We ran DFT (r2SCAN) on the inner-shell 3d electrons of Sn atoms in Ti3SnO8 (Immm) (reference: white tin, in space group 141) and found that its BE relative to the VBM is 484.51 eV, its core-level binding energy shift is -0.39 eV, its initial-state core-level shift is -1.93 eV and its final-state contribution to the core-level shift is 1.53 eV.
We ran DFT (r2SCAN) on WO3 (P21/c) (at 300 K) and found that its median mean free path (MFP) of heat-conducting phonons is 17 nm, its median velocity of the phonons responsible for heat conduction is 2.9 km s⁻¹ and its median phonon scattering time for heat-carrying modes is 4.9 ps.
We ran r2SCAN+rVV10 and r2SCAN on ZnBeTe2 (P-4m2) and found that its k²_max (thickness-shear mode) is 0.4 %, its highest e31,f under substrate clamping is 0.12 C/m2 and its max. energy harvesting FoM is 0.18 GPa.
When Li2TaNbO6 (R3) is calculated with DFT (r2SCAN), the Raman shift of the strongest line is 609 cm⁻¹, the percentage contribution of the strongest mode to the total integrated Raman intensity is 22, the absolute Raman efficiency of the dominant peak is 860 ×10⁻⁹ per cm per sr, the sum of the scattering efficiencies of all Raman lines is 3900 ×10⁻⁹ per cm per sr and the mean optical dielectric constant is 4.79.
When YAuAl3 (I4mm) is calculated with DFT (r2SCAN), the ħω_max is 48 meV.
We ran r2SCAN+rVV10 and r2SCAN on BaCuAsS4 (I-4) and found that its ν of the strongest IR band is 287 cm⁻¹, its infrared intensity IIR of the strongest IR-active phonon is 754 km/mol, its total infrared intensity is 1491 km/mol and its maximum polar LO phonon wavenumber is 389 cm⁻¹.
When Ag3GeF7 (Cm) is calculated with DFT (r2SCAN), the minimum germanium–fluorine bond distance d_min is 1.78 Å and the minimum silver–fluorine bond distance d_min is 2.19 Å.
When SmEr3S6 (P21/m) (at 300 K) is calculated with DFT (r2SCAN), the wavenumber below which vibrational modes carry 50% of the heat current is 43 cm⁻¹ and the wavenumber below which vibrational modes carry 90% of the heat current is 100 cm⁻¹.